Simulation summary

Compound, Symmetry, Functional, Remark, Result
triclinic In2SeTe3Zn, #1, r2SCAN and r2SCAN+rVV10, signs depend on the cell's orientation, electronic contribution to the electro-optic coefficient r63 4.61 pm/V; electronic contribution to the electro-optic coefficient r52 4.68 pm/V; electronic contribution to the electro-optic coefficient r41 4.67 pm/V; electronic contribution to the electro-optic coefficient r13 -0.50 pm/V; electronic contribution to the electro-optic coefficient r53 -0.37 pm/V; electronic contribution to the electro-optic coefficient r51 -0.63 pm/V
orthorhombic Mg3O8V2, #64, r2SCAN meta-GGA, -, specific heat at constant volume at 298 K 0.763 J g⁻¹ K⁻¹